Calculated properties

Task: estimate the hybrid DFT (HSE06) result for hafnium sulfate [No. 62].
Answer: theoretical bandgap energy 6.23 eV

Q: What does DFT (r2SCAN) give for LiSr2TcO6 [P21/c]?
A: The E above hull is 0.0 meV atom⁻¹, the crystal binding energy relative to isolated atoms is 5.24 eV atom⁻¹ and the density is 5.17 g/cc.